Calculated properties

compound; symmetry; system; functional; result
GaPdLi; P6̄2m, no. 189; -; r2SCAN; magnetic moment per atom 0.0 μB/atom
Ti₁₃Sc₅MgN₂₀; P1, no. 1; -; r2SCAN; formation energy from the elements -1.9 eV atom⁻¹
TlRbCsAsTe₃; P2₁3, no. 198; (201)-oriented surface; r2SCAN+rVV10; surface energy 0.3 J/m²
RhSc₂CoTe₂; P4̄m2, no. 115; (112)-oriented surface, no spin; r2SCAN; surface energy 1.1 J/m²
MoNO₂F₅; P1, no. 1; -; r2SCANh; "calculated minimum direct energy gap 4.90 eV; density 3.00 g/cm3; signed distance to the hull of all other phases (positive above) 23 meV atom⁻¹"
Al₂CaC₂; P3̄m1, no. 164; temperature: 300; Boltzmann equation in r2SCAN; "r2SCAN direction-averaged lattice thermal conductivity κL at 300 K 29.0 W m⁻¹ K⁻¹; r2SCAN BTE phonon thermal conductivity κph in the direction of poorest heat conduction at 300 K 19.19 W m⁻¹ K⁻¹; κL,max/κL,min at 300 K (r2SCAN, BTE) 1.77; average relative linewidth ⟨Γ/ω⟩ at 300 K from the r2SCAN phonon Boltzmann equation 0.74 %; off-diagonal share of the lattice thermal conductivity at 300 K from r2SCAN Boltzmann transport 0.48 %"
ordered Cu₁₀Ge₁.₅Si₁.₅; R3m, no. 160; (112̄0)-oriented surface; r2SCAN; work function φ 4.7 eV
Mo₂O₃; R3̄c, no. 167; (0001)-oriented surface; r2SCAN+U; surface energy 1.5 J/m²